DFT results

According to r²SCAN, rhombohedral CdGaSbTe (R3m) has a formation energy of -0.35 eV per atom.

At the optPBE-vdW level, orthorhombic TiWCo₅RhAl₄ (Pmmm) (remark: doubtful: it includes the strain energy of another functional's geometry) shows a formation energy of -0.42 eV per atom.

At the HSE level, cubic Cu₄GeSb₃ (Pm3̄m) shows a formation energy of 0.22 eV per atom.

At the MACE-MPA-0 (machine-learned potential) level, orthorhombic ScIn₂YN₄ (Pmm2) shows a formation energy of -0.73 eV per atom.